DFT results

We ran r2SCAN+rVV10 on MnCl3 (space group Cc) and found that its electron band mass is 10.72 m_0.

When rhombohedral LiScS2 (space group R-3m) is calculated with r2SCAN meta-GGA, the average volume per atom is 18 Å^3/atom.

We ran r2SCAN meta-GGA on orthorhombic SrHgSi (space group Imma) and found that its signed spin polarisation of the current (majority +, minority −) is 0.0 %.

We ran r2SCAN meta-GGA on orthorhombic Be3As2 (space group Pmma) and found that its density is 3.95 g/cc and its energy of cohesion is 3.52 eV atom⁻¹.